Computed values

Within r2SCAN+rVV10, HgPdF6 (space group R-3, #148) is found to have a formation energy from the elements of -1.56 eV atom⁻¹. Within r2SCAN+rVV10, CaMgGe (space group P4/nmm, #129) is found to have a formation energy from the elements of -0.64 eV atom⁻¹.